Relaxed structures from a DFT study of IrF6 adsorbed on Si-terminated IrSi(011) (axes b < a < c) precovered with 7.6 I per nm²

They can include metastable forms and reference structures, such as a clean host or a free molecule. Learned potentials proposed many of the starting structures, and made any amorphous part.

A slab (F6I12Ir49Si48, net moment 0.6 μB), relaxed in rev-vdW-DF2 with the first 48 atoms held:
115
Lattice="13.176 0 0 -5.5698 11.9409 0 0 0 27.5" pbc="T T F"
Si 6.923 2.416 6
Si -0.296 2.818 6
Si 2.237 5.401 6
Si 8.194 5.803 6
Si -2.449 8.386 6
Si 3.507 8.788 6
Si 6.04 11.371 6
Si -1.179 11.774 6
Ir 0.398 0.6 6.788
Ir 4.62 2.107 6.788
Ir 8.888 3.585 6.788
Ir -0.066 5.092 6.788
Ir 4.201 6.571 6.788
Ir 8.423 8.078 6.788
Ir -0.485 9.556 6.788
Ir 3.737 11.063 6.788
Ir 6.696 0.194 7.05
Ir 10.963 1.672 7.05
Ir 2.009 3.179 7.05
Ir 6.277 4.657 7.05
Ir -2.677 6.164 7.05
Ir 1.59 7.643 7.05
Ir 5.812 9.15 7.05
Ir -3.096 10.628 7.05
Si 2.703 0.961 7.837
Si 8.66 1.364 7.837
Si 11.193 3.947 7.837
Si 3.973 4.349 7.837
Si 6.506 6.932 7.837
Si -0.713 7.334 7.837
Si 1.82 9.917 7.837
Si 7.777 10.319 7.837
Si 12.434 0.724 8.916
Si 5.215 1.126 8.916
Si 7.747 3.709 8.916
Si 0.528 4.111 8.916
Si 3.061 6.694 8.916
Si 9.018 7.096 8.916
Si -1.625 9.68 8.916
Si 4.331 10.082 8.916
Ir 10.131 0.415 9.704
Ir 1.222 1.894 9.704
Ir 5.444 3.401 9.704
Ir 9.712 4.879 9.704
Ir 0.758 6.386 9.704
Ir 5.025 7.864 9.704
Ir -3.929 9.371 9.704
Ir 0.339 10.849 9.704
Ir -1.376 2.965 9.923
Ir 2.833 4.492 9.909
Ir 2.445 8.967 9.907
Ir 3.338 0.018 10.022
Ir 7.538 1.508 9.991
Ir 7.118 5.985 9.976
Ir -1.839 7.496 10.041
Ir 6.656 10.477 10.02
Si 3.466 2.323 10.738
Si 9.535 2.658 10.721
Si 4.8 5.66 10.747
Si 0.196 8.614 10.719
Si -4.511 11.621 10.743
Si -1.164 5.245 10.758
Si 7.292 8.258 10.786
Si 2.627 11.224 10.755
Si 6.092 2.417 11.785
Si 8.618 5.079 11.827
Si -0.779 10.966 11.841
Si 5.151 11.396 11.84
Si 0.148 2.091 11.857
Si 1.406 5.451 11.86
Si 3.895 8.001 11.851
Si -3.36 8.451 11.859
Ir 1.574 7.745 12.51
Ir 6.723 0.202 12.644
Ir 10.98 1.762 12.552
Ir 2.111 3.257 12.633
Ir 6.322 4.752 12.555
Ir 5.837 9.196 12.647
Ir -2.627 6.214 12.682
Ir -3.103 10.721 12.667
Ir 4.133 1.283 12.775
Ir 8.353 2.773 12.787
Ir -0.527 4.292 12.773
Ir 3.705 5.824 12.813
Ir -1.057 8.728 12.768
Ir 3.226 10.28 12.85
Ir 7.448 11.758 12.771
Ir 7.91 7.314 12.893
Si 4.416 3.559 13.421
Si 10.361 3.924 13.521
Si -0.274 6.549 13.558
Si 8.95 0.613 13.697
Si 1.861 1.015 13.656
Si 5.643 6.887 13.725
Si 8.046 9.6 13.715
Si 1.025 9.741 13.712
I 5.42 0.537 15.017
I 11.841 0.78 14.957
F -0.014 3.558 15.046
I 7.022 3.686 14.971
I 4.449 9.421 15.028
I -2.184 9.656 14.996
I 9.288 6.556 15.082
F 10.469 3.828 15.223
I 2.809 4.52 15.213
F -0.331 6.394 15.252
I 1.99 1.11 16.217
I 8.752 0.802 16.318
I 1.108 9.264 16.261
I 7.818 9.682 16.316
Ir -1.022 4.63 16.369
I 5.671 6.52 16.363
F 0.561 5.092 17.331
F 11.727 3.075 17.374
F -2.073 5.743 17.543

A slab (F6I12Ir49Si48, net moment 0.8 μB), relaxed in rev-vdW-DF2 with the first 48 atoms held:
115
Lattice="13.176 0 0 -5.5698 11.9409 0 0 0 27.5" pbc="T T F"
Si 6.923 2.416 6
Si -0.296 2.818 6
Si 2.237 5.401 6
Si 8.194 5.803 6
Si -2.449 8.386 6
Si 3.507 8.788 6
Si 6.04 11.371 6
Si -1.179 11.774 6
Ir 0.398 0.6 6.788
Ir 4.62 2.107 6.788
Ir 8.888 3.585 6.788
Ir -0.066 5.092 6.788
Ir 4.201 6.571 6.788
Ir 8.423 8.078 6.788
Ir -0.485 9.556 6.788
Ir 3.737 11.063 6.788
Ir 6.696 0.194 7.05
Ir 10.963 1.672 7.05
Ir 2.009 3.179 7.05
Ir 6.277 4.657 7.05
Ir -2.677 6.164 7.05
Ir 1.59 7.643 7.05
Ir 5.812 9.15 7.05
Ir -3.096 10.628 7.05
Si 2.703 0.961 7.837
Si 8.66 1.364 7.837
Si 11.193 3.947 7.837
Si 3.973 4.349 7.837
Si 6.506 6.932 7.837
Si -0.713 7.334 7.837
Si 1.82 9.917 7.837
Si 7.777 10.319 7.837
Si 12.434 0.724 8.916
Si 5.215 1.126 8.916
Si 7.747 3.709 8.916
Si 0.528 4.111 8.916
Si 3.061 6.694 8.916
Si 9.018 7.096 8.916
Si -1.625 9.68 8.916
Si 4.331 10.082 8.916
Ir 10.131 0.415 9.704
Ir 1.222 1.894 9.704
Ir 5.444 3.401 9.704
Ir 9.712 4.879 9.704
Ir 0.758 6.386 9.704
Ir 5.025 7.864 9.704
Ir -3.929 9.371 9.704
Ir 0.339 10.849 9.704
Ir 7.521 1.504 9.92
Ir 7.135 5.983 9.897
Ir -2.266 11.924 9.94
Ir -1.363 3.004 10.009
Ir 2.849 4.51 10.034
Ir -1.838 7.495 10.016
Ir 2.453 8.973 10.013
Ir 6.654 10.459 9.97
Si 3.507 2.267 10.749
Si 4.88 5.633 10.696
Si 7.32 8.241 10.744
Si 0.174 8.639 10.724
Si 2.593 11.273 10.737
Si 9.499 2.664 10.758
Si -1.2 5.287 10.771
Si -4.542 11.611 10.765
Si 0.156 2.069 11.849
Si 3.901 7.986 11.829
Si -3.334 8.419 11.84
Si 5.249 11.391 11.791
Si 6.105 2.455 11.856
Si 8.596 5 11.852
Si 1.329 5.445 11.85
Si -0.745 11.044 11.857
Ir 6.276 4.766 12.466
Ir 11.024 1.752 12.6
Ir -2.65 6.204 12.64
Ir 1.589 7.715 12.641
Ir 5.853 9.165 12.621
Ir -3.066 10.714 12.574
Ir 6.778 0.252 12.661
Ir 2.081 3.231 12.677
Ir 4.162 1.314 12.757
Ir 8.393 2.818 12.82
Ir 3.644 5.741 12.757
Ir 7.919 7.287 12.836
Ir -1.032 8.747 12.752
Ir 3.252 10.233 12.771
Ir -0.585 4.296 12.855
Ir 7.523 11.755 12.888
Si 9.1 0.556 13.41
Si 4.451 3.568 13.544
Si 5.697 6.784 13.591
Si 0.983 9.945 13.64
Si 1.931 0.94 13.66
Si 10.323 3.899 13.74
Si -0.438 6.59 13.694
Si 8.062 9.552 13.716
I -2.171 9.708 14.946
I 11.693 0.683 15.033
I 0.784 3.547 15.041
I 9.166 6.449 15.022
I 2.463 6.665 14.959
I 4.54 9.472 15.011
I 7.395 1.513 15.178
F 4.584 3.535 15.241
F 5.714 6.655 15.297
F 7.199 4.345 16.095
I 2.592 0.913 16.172
I 1.12 10.044 16.215
I -0.664 6.668 16.301
I 7.806 9.53 16.335
I 10.357 3.53 16.351
Ir 5.448 4.942 16.634
F 3.649 5.513 17.113
F 5.292 3.451 17.798
F 6.213 6.155 17.873

A slab (F6I12Ir49Si48, net moment 0.6 μB), relaxed in rev-vdW-DF2 with the first 48 atoms held:
115
Lattice="13.176 0 0 -5.5698 11.9409 0 0 0 27.5" pbc="T T F"
Si 6.923 2.416 6
Si -0.296 2.818 6
Si 2.237 5.401 6
Si 8.194 5.803 6
Si -2.449 8.386 6
Si 3.507 8.788 6
Si 6.04 11.371 6
Si -1.179 11.774 6
Ir 0.398 0.6 6.788
Ir 4.62 2.107 6.788
Ir 8.888 3.585 6.788
Ir -0.066 5.092 6.788
Ir 4.201 6.571 6.788
Ir 8.423 8.078 6.788
Ir -0.485 9.556 6.788
Ir 3.737 11.063 6.788
Ir 6.696 0.194 7.05
Ir 10.963 1.672 7.05
Ir 2.009 3.179 7.05
Ir 6.277 4.657 7.05
Ir -2.677 6.164 7.05
Ir 1.59 7.643 7.05
Ir 5.812 9.15 7.05
Ir -3.096 10.628 7.05
Si 2.703 0.961 7.837
Si 8.66 1.364 7.837
Si 11.193 3.947 7.837
Si 3.973 4.349 7.837
Si 6.506 6.932 7.837
Si -0.713 7.334 7.837
Si 1.82 9.917 7.837
Si 7.777 10.319 7.837
Si 12.434 0.724 8.916
Si 5.215 1.126 8.916
Si 7.747 3.709 8.916
Si 0.528 4.111 8.916
Si 3.061 6.694 8.916
Si 9.018 7.096 8.916
Si -1.625 9.68 8.916
Si 4.331 10.082 8.916
Ir 10.131 0.415 9.704
Ir 1.222 1.894 9.704
Ir 5.444 3.401 9.704
Ir 9.712 4.879 9.704
Ir 0.758 6.386 9.704
Ir 5.025 7.864 9.704
Ir -3.929 9.371 9.704
Ir 0.339 10.849 9.704
Ir -1.385 2.967 9.929
Ir 2.844 4.515 9.895
Ir 7.114 5.984 9.939
Ir 3.341 0.019 10.043
Ir 7.533 1.506 9.968
Ir -1.835 7.495 10.03
Ir 2.444 8.963 9.987
Ir 6.659 10.48 10.048
Si 3.467 2.336 10.695
Si 9.517 2.662 10.739
Si 4.792 5.673 10.73
Si -1.181 5.248 10.774
Si 7.302 8.25 10.8
Si 0.182 8.613 10.76
Si 2.627 11.245 10.763
Si -4.506 11.621 10.752
Si 6.087 2.427 11.779
Si 8.609 5.103 11.814
Si 1.386 5.446 11.838
Si -0.762 10.967 11.841
Si 0.121 2.099 11.856
Si 3.939 8.037 11.856
Si -3.338 8.483 11.861
Si 5.159 11.42 11.853
Ir 2.134 3.243 12.517
Ir 6.305 4.782 12.459
Ir 6.751 0.229 12.628
Ir 10.974 1.786 12.596
Ir 1.637 7.715 12.617
Ir 4.14 1.256 12.723
Ir -2.646 6.242 12.674
Ir 5.844 9.216 12.707
Ir -3.082 10.731 12.693
Ir 8.342 2.824 12.8
Ir -0.534 4.324 12.804
Ir -1 8.748 12.832
Ir 7.45 11.763 12.774
Ir 3.725 5.789 12.895
Ir 7.922 7.35 12.917
Ir 3.234 10.299 12.863
Si 4.347 3.566 13.392
Si 1.871 1.068 13.628
Si 10.341 3.95 13.553
Si -0.379 6.546 13.632
Si 8.955 0.66 13.692
Si 5.686 6.906 13.732
Si 8.077 9.622 13.743
Si 1.016 9.835 13.728
I 6.822 3.703 14.919
I 5.379 0.545 14.981
I 11.934 0.882 14.973
I 2.292 6.443 15.029
I -2.236 9.64 15.034
F 0.106 3.749 15.068
I 9.209 6.485 15.095
I 4.521 9.568 15.069
F 10.499 3.802 15.256
F -0.7 6.509 15.329
I 2.098 1.46 16.142
I 8.78 0.897 16.289
I 1.069 9.514 16.346
Ir -1.046 4.655 16.406
I 5.694 6.588 16.372
I 7.859 9.817 16.358
F -1.267 3.025 17.365
F 0.457 5.278 17.398
F -2.251 5.579 17.59

A slab (F6I12Ir49Si48, net moment 2 μB), relaxed in rev-vdW-DF2 with the first 48 atoms held:
115
Lattice="13.176 0 0 -5.5698 11.9409 0 0 0 27.5" pbc="T T F"
Si 6.923 2.416 6
Si -0.296 2.818 6
Si 2.237 5.401 6
Si 8.194 5.803 6
Si -2.449 8.386 6
Si 3.507 8.788 6
Si 6.04 11.371 6
Si -1.179 11.774 6
Ir 0.398 0.6 6.788
Ir 4.62 2.107 6.788
Ir 8.888 3.585 6.788
Ir -0.066 5.092 6.788
Ir 4.201 6.571 6.788
Ir 8.423 8.078 6.788
Ir -0.485 9.556 6.788
Ir 3.737 11.063 6.788
Ir 6.696 0.194 7.05
Ir 10.963 1.672 7.05
Ir 2.009 3.179 7.05
Ir 6.277 4.657 7.05
Ir -2.677 6.164 7.05
Ir 1.59 7.643 7.05
Ir 5.812 9.15 7.05
Ir -3.096 10.628 7.05
Si 2.703 0.961 7.837
Si 8.66 1.364 7.837
Si 11.193 3.947 7.837
Si 3.973 4.349 7.837
Si 6.506 6.932 7.837
Si -0.713 7.334 7.837
Si 1.82 9.917 7.837
Si 7.777 10.319 7.837
Si 12.434 0.724 8.916
Si 5.215 1.126 8.916
Si 7.747 3.709 8.916
Si 0.528 4.111 8.916
Si 3.061 6.694 8.916
Si 9.018 7.096 8.916
Si -1.625 9.68 8.916
Si 4.331 10.082 8.916
Ir 10.131 0.415 9.704
Ir 1.222 1.894 9.704
Ir 5.444 3.401 9.704
Ir 9.712 4.879 9.704
Ir 0.758 6.386 9.704
Ir 5.025 7.864 9.704
Ir -3.929 9.371 9.704
Ir 0.339 10.849 9.704
Ir 7.518 1.508 9.926
Ir 7.118 5.958 9.926
Ir -1.852 7.477 9.927
Ir -2.253 11.933 9.925
Ir -1.371 3.01 9.974
Ir 2.866 4.509 9.993
Ir 2.432 8.982 9.992
Ir 6.672 10.481 9.983
Si 3.561 2.271 10.791
Si 9.481 2.697 10.777
Si -1.22 5.296 10.812
Si 4.882 5.611 10.815
Si 7.369 8.238 10.777
Si 0.11 8.665 10.786
Si 2.583 11.273 10.812
Si -4.493 11.584 10.805
Si 0.151 2.154 11.802
Si 1.443 5.522 11.809
Si 3.944 8.115 11.805
Si 5.242 11.484 11.801
Si 6.117 2.584 11.892
Si 8.681 5.136 11.893
Si -3.258 8.548 11.892
Si -0.688 11.116 11.895
Ir 11.045 1.858 12.567
Ir 2.144 3.33 12.612
Ir 1.665 7.833 12.607
Ir 5.946 9.292 12.568
Ir 6.838 0.364 12.705
Ir 6.37 4.859 12.714
Ir -2.542 6.33 12.708
Ir -3.002 10.829 12.699
Ir 4.214 1.428 12.867
Ir 8.441 2.918 12.857
Ir -0.5 4.363 12.885
Ir 3.718 5.87 12.882
Ir 8.01 7.389 12.855
Ir -0.938 8.897 12.856
Ir 3.304 10.326 12.883
Ir 7.519 11.833 12.875
Si 9.174 0.645 13.535
Si 1.846 1.105 13.509
Si -0.223 6.627 13.511
Si 5.644 7.093 13.529
Si 4.46 3.668 13.712
Si 10.366 4.089 13.708
Si 8.264 9.631 13.705
Si 0.989 10.071 13.718
I 11.53 0.717 15.032
I 4.739 9.282 15.049
I 0.875 3.307 15.084
I 2.19 6.698 15.081
I 3.401 0 15.303
I 7.458 1.594 15.262
I 7.227 5.957 15.295
I -1.905 7.549 15.3
I 8.253 9.583 16.238
I 0.908 10.049 16.248
I 4.46 3.623 16.266
I 10.307 4.026 16.257
F 3.777 11.574 16.886
F 6.239 11.883 17.883
F 4.967 9.51 18.095
Ir 4.562 11.306 18.625
F 9.722 1.164 19.056
F 2.881 10.732 19.277
F 5.365 11.034 20.305

A slab (I12Ir48Si48), relaxed in rev-vdW-DF2 with the first 48 atoms held:
108
Lattice="13.176 0 0 -5.5698 11.9409 0 0 0 27.5" pbc="T T F"
Si 6.923 2.416 6
Si -0.296 2.818 6
Si 2.237 5.401 6
Si 8.194 5.803 6
Si -2.449 8.386 6
Si 3.507 8.788 6
Si 6.04 11.371 6
Si -1.179 11.774 6
Ir 0.398 0.6 6.788
Ir 4.62 2.107 6.788
Ir 8.888 3.585 6.788
Ir -0.066 5.092 6.788
Ir 4.201 6.571 6.788
Ir 8.423 8.078 6.788
Ir -0.485 9.556 6.788
Ir 3.737 11.063 6.788
Ir 6.696 0.194 7.05
Ir 10.963 1.672 7.05
Ir 2.009 3.179 7.05
Ir 6.277 4.657 7.05
Ir -2.677 6.164 7.05
Ir 1.59 7.643 7.05
Ir 5.812 9.15 7.05
Ir -3.096 10.628 7.05
Si 2.703 0.961 7.837
Si 8.66 1.364 7.837
Si 11.193 3.947 7.837
Si 3.973 4.349 7.837
Si 6.506 6.932 7.837
Si -0.713 7.334 7.837
Si 1.82 9.917 7.837
Si 7.777 10.319 7.837
Si 12.434 0.724 8.916
Si 5.215 1.126 8.916
Si 7.747 3.709 8.916
Si 0.528 4.111 8.916
Si 3.061 6.694 8.916
Si 9.018 7.096 8.916
Si -1.625 9.68 8.916
Si 4.331 10.082 8.916
Ir 10.131 0.415 9.704
Ir 1.222 1.894 9.704
Ir 5.444 3.401 9.704
Ir 9.712 4.879 9.704
Ir 0.758 6.386 9.704
Ir 5.025 7.864 9.704
Ir -3.929 9.371 9.704
Ir 0.339 10.849 9.704
Ir 7.537 1.499 9.918
Ir 2.838 4.479 9.92
Ir -1.846 7.497 9.912
Ir 2.439 8.965 9.908
Ir 3.333 0.013 10.019
Ir -1.376 2.971 9.981
Ir 7.118 5.981 9.953
Ir 6.664 10.489 10.03
Si -1.21 5.287 10.724
Si 0.145 8.627 10.713
Si 2.648 11.225 10.749
Si 3.478 2.307 10.77
Si 9.507 2.661 10.777
Si 4.809 5.66 10.759
Si 7.29 8.262 10.784
Si -4.501 11.609 10.802
Si 6.155 2.479 11.772
Si 1.452 5.41 11.819
Si 0.162 2.084 11.875
Si 8.671 5.145 11.867
Si 3.931 8.036 11.865
Si -3.309 8.494 11.876
Si -0.748 10.981 11.853
Si 5.186 11.473 11.874
Ir 1.609 7.718 12.447
Ir 6.785 0.301 12.479
Ir 6.357 4.814 12.546
Ir -2.523 6.304 12.569
Ir 10.984 1.799 12.709
Ir 2.117 3.251 12.704
Ir -0.53 4.28 12.717
Ir 5.857 9.252 12.673
Ir -3.051 10.73 12.72
Ir 4.182 1.314 12.816
Ir 3.726 5.823 12.838
Ir 7.948 7.332 12.812
Ir 8.397 2.883 12.866
Ir -0.937 8.799 12.863
Ir 3.192 10.3 12.887
Ir 7.509 11.794 12.851
Si 4.462 3.579 13.441
Si -0.237 6.531 13.381
Si 10.363 4.1 13.596
Si 8.956 0.673 13.677
Si 1.928 1.016 13.726
Si 5.67 6.936 13.691
Si 8.1 9.561 13.732
Si 1.107 9.6 13.868
I 5.526 0.306 14.934
I 6.9 3.677 15.006
I 4.6 9.67 15.035
I 12.058 1.106 15.065
I -2.275 9.395 15.064
I 2.54 4.605 15.184
I 10.474 4.695 16.045
I 8.775 0.779 16.309
I 2.191 1.055 16.298
I 5.618 6.6 16.284
I 7.831 9.623 16.341
I 1.192 8.899 16.356
